Simulation summary

- amorphous In-Ga-Zn-O (In:Ga:Zn = 1:2:1), O atom (neighbours Ga at 1.93 Å (which has 4 O), Ga at 1.93 Å (4 O), Zn at 1.99 Å (4 O), Zn at 2.20 Å (4 O); 2.36 Å from the defect) at an O vacancy (charge +2; the missing O was bonded to 1 In, 2 Ga and 1 Zn; nearest metals In at 2.2 Å, Ga at 2.3 Å, Ga at 2.3 Å, Zn at 2.4 Å and Ga at 3.2 Å): LAK with a full core hole on r2SCAN geometries (remark: such values missed their lab check; a learned potential made the glass; includes a lasting rearrangement of the glass) shift of the onset of the O K-edge absorption (relative to the same atom without the defect) 0.33 eV, shift of the centroid of the O K-edge absorption (relative to the same atom without the defect) -0.47 eV